{"formula": "TiAu₄ intermetallic", "sg": "C2/m", "case": "In-for-Au substitution (In_{Au}), 1 of 24 replaced", "xc": "MN15-L", "remark": "doubtful: the average over energy may be far from the value at the Fermi level itself, and can even change the other way", "DOS within ~0.4 eV of E_F [states/eV per atom]": 0.673}